DFT results

IrSi (P21/c) (-1.2% biaxial strain in the (001) plane) was studied in BEEF-vdW, where its density of states within about 0.2 eV of the Fermi level equals 0.113 states/eV per atom, its energy relative to the unstrained cell equals 4.704 meV/atom and its mean in-plane stress, positive in tension equals -4.426 GPa. CaTi2In4 (I4/mmm) was studied in HISS, where its density of states within about 0.2 eV of the Fermi level equals 0.570 states/eV per atom, its shear modulus (Hill average) equals 40.53 GPa, its Young's modulus (Hill average) equals 103.3 GPa, its elastic constant C11 equals 124.8 GPa, its elastic constant C12 equals 64.87 GPa and its elastic constant C13 equals 39.33 GPa. IrMn7 (Fm-3m) (uniaxial strain ε = +1% along [001]) was studied in PBEsol, where its density of states within about 0.2 eV of the Fermi level equals 1.525 states/eV per atom, its largest spin moment on one atom equals 0.000 μB, its energy relative to the unstrained cell equals 0.910 meV/atom and its uniaxial stress, positive in tension equals 2.873 GPa. LaCoPtSi2 (P4/nmm) was studied in HSE06, where its density of states within about 0.2 eV of the Fermi level equals 0.398 states/eV per atom, its spin polarisation near the Fermi level equals -5.59 % and its largest spin moment on one atom equals 1.055 μB. Within optB88-vdW, TaPtS4 (P2/m) is found to have a density of states within about 0.2 eV of the Fermi level of 0.558 states/eV per atom. Within r2SCAN, Ti2AlSi2 (Immm) is found to have a density of states within about 0.2 eV of the Fermi level of 0.478 states/eV per atom, a shear modulus (Hill average) of 90.78 GPa, a Young's modulus (Hill average) of 225.1 GPa, a Poisson's ratio (Hill average) of 0.240, a longitudinal speed of sound in a polycrystal of 8.160 km/s and a transverse speed of sound in a polycrystal of 4.775 km/s. Within PBEsol+SOC, WRu2Zn (P4/mmm) is found to have a density of states within about 0.2 eV of the Fermi level of 0.535 states/eV per atom. Within r2SCAN+rVV10, 1T-platinum diselenide (uniaxial strain ε = +1% along [11-20]) is found to have a density of states within about 0.2 eV of the Fermi level of 0.182 states/eV per atom and a mean Fermi velocity of 3.569 10⁵ m/s. Within PBEsol, Fe6RuGe (P4/mmm) is found to have a density of states within about 0.2 eV of the Fermi level of 1.014 states/eV per atom, a spin polarisation near the Fermi level of 0.37 % and a largest spin moment on one atom of 2.378 μB. Ti4FeCu3 (P4/mmm) was studied in PBEsol, where its density of states within about 0.2 eV of the Fermi level equals 1.125 states/eV per atom, its spin polarisation near the Fermi level equals 0.35 % and its largest spin moment on one atom equals 0.490 μB. Pd2CuIn (P4/mmm) (+2% (110) biaxial strain) was studied in r2SCAN, where its density of states within about 0.2 eV of the Fermi level equals 0.220 states/eV per atom, its mean Fermi velocity equals 5.957 10⁵ m/s, its energy relative to the unstrained cell equals 9.025 meV/atom and its mean in-plane stress, positive in tension equals 4.653 GPa. Within HSE06, AlIn2N2P (P3m1) (shear strain of +2.25% between the [11-20] and [1-100] directions) is found to have a density of states within about 0.2 eV of the Fermi level of 0.058 states/eV per atom. Pt4Cu3 (R3) (uniaxial strain ε = -1.5% along [1-100]) was studied in r2SCAN, where its density of states within about 0.2 eV of the Fermi level equals 0.752 states/eV per atom, its energy relative to the unstrained cell equals 1.933 meV/atom and its uniaxial stress, positive in tension equals -2.985 GPa. Within PBEsol, NbNi8 (I4/mmm) (+1.5% biaxial strain in the (100) plane, other dimensions held) is found to have a density of states within about 0.2 eV of the Fermi level of 1.325 states/eV per atom, a spin polarisation near the Fermi level of -22.47 %, a largest spin moment on one atom of 0.148 μB, an energy relative to the unstrained cell of 7.467 meV/atom and a mean in-plane stress, positive in tension of 7.397 GPa. NbPdTe4 (Cm) was studied in rev-vdW-DF2, where its density of states within about 0.2 eV of the Fermi level equals 0.577 states/eV per atom. Within HSE06, ScBi2S4 (R-3m) (lattice fixed to that of ScBi2Se4) (remark: doubtful: a control may not isolate what it is meant to, or may not be quite as described) is found to have a density of states within about 0.2 eV of the Fermi level of 0.621 states/eV per atom. Mn3Co5Ni2 (P3m1) (lattice fixed to that of Mn3Co5Pd2) was studied in r2SCAN (remark: doubtful), where its density of states within about 0.2 eV of the Fermi level equals 0.953 states/eV per atom and its largest spin moment on one atom equals 3.485 μB. Within r2SCAN, Pt2AgAuGa4 (Pm) (+2% (010) biaxial strain) is found to have a density of states within about 0.2 eV of the Fermi level of 0.230 states/eV per atom and a mean in-plane stress, positive in tension of 2.359 GPa. Within r2SCAN, Ti3Mo4 (I4/mmm) (under 5 GPa pressure) is found to have a density of states within about 0.2 eV of the Fermi level of 0.984 states/eV per atom. Zr6AlCrO2 (Amm2) (under 2 GPa pressure) was studied in WC, where its density of states within about 0.2 eV of the Fermi level equals 0.727 states/eV per atom. Within WC, BaPtZn3 (Pm-3m) is found to have a density of states within about 0.2 eV of the Fermi level of 0.488 states/eV per atom. Within PBEsol, NaCl-type mercuric oxide (under 12 GPa pressure) is found to have a density of states within about 0.2 eV of the Fermi level of 0.359 states/eV per atom and a mean Fermi velocity of 3.427 10⁵ m/s. Within HSE06, AuPbSb (F-43m) is found to have a density of states within about 0.2 eV of the Fermi level of 0.188 states/eV per atom and a mean Fermi velocity of 7.977 10⁵ m/s. fcc rhodium (uniaxial strain ε = +1.2% along [111]) was studied in LDA, where its density of states within about 0.2 eV of the Fermi level equals 1.261 states/eV per atom, its mean Fermi velocity equals 6.290 10⁵ m/s, its energy relative to the unstrained cell equals 3.339 meV/atom and its uniaxial stress, positive in tension equals 6.438 GPa. Within mBEEF, L12 Pt3Ga (Pm-3m) (shear strain of +2.25% between the [110] and [001] directions) is found to have a density of states within about 0.2 eV of the Fermi level of 0.537 states/eV per atom, a mean Fermi velocity of 3.773 10⁵ m/s, an energy relative to the unstrained cell of 2.732 meV/atom and a shear stress of 2.721 GPa. Within TPSS, Hf4C2AsS (P-6m2) is found to have a density of states within about 0.2 eV of the Fermi level of 0.336 states/eV per atom. Cu5Al4 (I4/mmm) (uniaxial strain ε = -1% along [100]) was studied in WC, where its density of states within about 0.2 eV of the Fermi level equals 0.327 states/eV per atom. Ta2HfSiC4 (P3m1) was studied in LDA, where its density of states within about 0.2 eV of the Fermi level equals 0.342 states/eV per atom. Within SCAN+rVV10, Cs3O4F (I4/mmm) is found to have a density of states within about 0.2 eV of the Fermi level of 1.592 states/eV per atom. Within TM, Fe4IrMnSi2 (P-4m2) is found to have a density of states within about 0.2 eV of the Fermi level of 0.836 states/eV per atom, a spin polarisation near the Fermi level of 13.53 % and a largest spin moment on one atom of 2.525 μB. Within HSE06, TaMoAuAl5 (Pmm2) (+0.5% (100) biaxial strain) is found to have a density of states within about 0.2 eV of the Fermi level of 0.227 states/eV per atom, an energy relative to the unstrained cell of 0.537 meV/atom and a mean in-plane stress, positive in tension of 1.038 GPa. Within PBEsol, IrAl3 (P63/mmc) is found to have a density of states within about 0.2 eV of the Fermi level of 0.240 states/eV per atom.